| Compound | Symmetry | System | Theory | Remark | Result |
|---|---|---|---|---|---|
| wurtzite aluminium nitride | P6₃mc | hafnium–magnesium defect pair (Hf_{Al}–Mg_{Al}) | hybrid DFT (HSE06) | shallow levels aren't counted | highest stable charge state q_max 1 e; lowest stable charge state q_min -1 e |
| calcium tin germanide Ca₆Sn₂Ge | P6̄2m | (101̄0) slab, terminated by Ca over Sn | DFT (r2SCAN) | - | tensile surface stress τ averaged over in-plane directions 0.0 N/m |
| zircon-type lutetium vanadate | I4₁/amd | hydrogen interstitial defect | r²SCAN with HSE06 band edges | - | (+/0) CTL above the VBM 3.53 eV; (+/0) CTL below the CBM 0.95 eV |
| Sc₂O₂S (scandium oxysulphide) | P6₃/mmc | (0001) slab, terminated by O over Sc | DFT (r2SCAN) | - | shift of the outer O atoms toward the vacuum, relative to the slab midplane 0.04 angstrom |
| rubidium telluride Rb₂Te₃ | Pnma | vacant tellurium site, 4c site (0.24, 0.25, 0.78), most favorable growth conditions for this defect | r²SCAN+rVV10 with HSE06 band edges | further charges may be stable | defect formation energy of the 0 charge state for E_F at the valence band edge 0.71 eV; defect formation energy of the -1 charge state for E_F at the valence band edge 1.77 eV; defect formation energy of the -2 charge state for E_F at the valence band edge 2.66 eV |
| Nb4N5 | I4/m | (001) surface, ending in Nb4N5 over Nb4N5 | DFT (r2SCAN) | - | γ_surf 1.34 J/m² |
| Lu-Ga compound LuGa₂ | Imma | (001) slab, terminated by 2 Ga over Lu | DFT (r2SCAN) | - | work function Φ 4.38 eV |
| HfO₂ (hafnium(IV) oxide) | Pca2₁ | vacant hafnium site | PBE0 | v_Hf can rearrange into a lower defect | metastable (2-/3-) CTL above the VBM 2.49 eV |